Calculations on ZrAgPdSn (space group F-43m) with DFT (r2SCAN) (remark: doubtful) yield an enthalpy of mixing ΔH_mix from the Fm-3m end members ZrPd₂Sn and ZrAg₂Sn of -30.38 meV per atom.
With SCAN, we obtain for Zr₄Ag₃Pd₅Sn₄ (space group P-43m) (remark: doubtful: it includes the strain energy of another functional's geometry) an enthalpy of mixing ΔH_mix from the Fm-3m end members ZrPd₂Sn and ZrAg₂Sn of -35.74 meV per atom.